Simulation summary

According to PBEsol on HSE06 bands with spin–orbit coupling, BeZnS2 (R3m) (+1.6% biaxial strain in the (0001) plane) (remark: doubtful) has a direction-averaged μ<sub>e</sub> at 300 K of 140.9 cm²/Vs, an average electron mobility μ<sub>e</sub> parallel to the strain plane at 300 K of 136.5 cm²/Vs, an electron mobility μ<sub>e</sub> normal to the strain plane at 300 K of 149.8 cm²/Vs, a p-type carrier mobility at 300 K (orientational average) of 55.34 cm²/Vs, a mean μ<sub>p</sub> within the strained plane at T = 300 K of 68.14 cm²/Vs and a μ<sub>p</sub> normal to the strained plane at 300 K of 29.75 cm²/Vs.